First-principles data

GLLB-SC gives arsenic triiodide (AsI3) (space group R-3) a directional harmonic mean hole mass ⟨1/mh*⟩⁻¹ of 1.454 m0.
PBE gives ordered Ga0.5Al0.5As0.5Sb0.5 (space group R3m) (remark: doubtful: the gap is so narrow that the bands may be inverted) a directional harmonic mean hole mass ⟨1/mh*⟩⁻¹ of 0.078 m0.
optB88-vdW predicts that β-lithium arsenate has a directional harmonic mean hole mass ⟨1/mh*⟩⁻¹ of 2.915 m0.
PBE gives the strontium titanium tin oxide Sr2TiSnO6 (space group P4/mmm) (remark: doubtful) a directional harmonic mean hole mass ⟨1/mh*⟩⁻¹ of 1.105 m0.
GFN1-xTB (tight binding) predicts that ordered WSe1.75Te0.25 (space group P3m1) (+1.5% biaxial strain in the (0001) plane) has a directional harmonic mean hole mass ⟨1/mh*⟩⁻¹ of 0.684 m0, a strain energy per atom of 5.084 meV atom⁻¹ and a mean in-plane normal stress in the tension-positive convention of 2.796 GPa.
mBJ gives ordered Sc0.25Al0.75N (space group Pm) a directional harmonic mean hole mass ⟨1/mh*⟩⁻¹ of 3.106 m0.
PBEsol gives Si2GeO6 (space group C222) (-2% uniaxial strain along [100]) (remark: doubtful) a directional harmonic mean hole mass ⟨1/mh*⟩⁻¹ of 2.634 m0.
LDA gives monoclinic hafnium oxide (space group P21/c) (-1% biaxial strain in the (010) plane) (remark: doubtful) a directional harmonic mean hole mass ⟨1/mh*⟩⁻¹ of 3.323 m0.